Computed values

SrCa2Mg6N6 (P-31m, trigonal); r²SCAN; effective mass of electrons: 0.24 mₑ
Be2Zn2TeSe3 (Pm, monoclinic); PBEsol; effective mass of electrons: 0.18 mₑ
Mg2Si2P3As (C2); MS1; effective mass of electrons: 0.36 mₑ
Te2As2S (R-3m, rhombohedral); LDA; effective mass of electrons: 0.08 mₑ
Ba3PCl3 (Pm-3m); r²SCAN; effective mass of electrons: 0.45 mₑ
KNaTeBr4Cl2 (C2, monoclinic); PBEsol; effective mass of electrons: 1.22 mₑ
Li2ZnGeS2Se2 (C2, monoclinic); LDA (remark: doubtful); effective mass of electrons: 0.32 mₑ
Na2TlPO4 (Imm2, orthorhombic); PBEsol; effective mass of electrons: 0.70 mₑ
ScPdP (F-43m, cubic); LDA (VWN); effective mass of electrons: 0.63 mₑ
BaSrCdCl6 (Imm2); PBEsol; effective mass of electrons: 0.66 mₑ
SnSi5C6 (Pmm2); HSE06; effective mass of electrons: 0.28 mₑ
BTeF (Amm2, orthorhombic); mBJ (remark: doubtful); effective mass of electrons: 0.70 mₑ